{"formula": "fluorinated monoclinic ZrO2(-111), with 18.0 F per nm²", "case": "recoil ejection of F from the surface, kick along the outward normal to the F atom, which has 1 F-Zr bond to the surface and is outermost, 1.33 nm² cell at 0 K", "xc": "r²SCAN", "remark": "on a coarse k-mesh that may miss the band edges", "calculated band gap E_g of the slab prior to recoil [eV]": 4.70}
{"formula": "fluorinated rutile GeO2(110), with 5.6 terminal F and 5.6 bridging F per nm²", "case": "recoil ejection of O from the surface, kick along the outward normal to the O atom, which has 3 O-Ge bonds to the surface and lies 1.85 Å below the highest atom, 1.07 nm² cell at 0 K", "xc": "r²SCAN", "remark": "on a coarse k-mesh that may miss the band edges", "calculated band gap E_g of the slab prior to recoil [eV]": 2.69}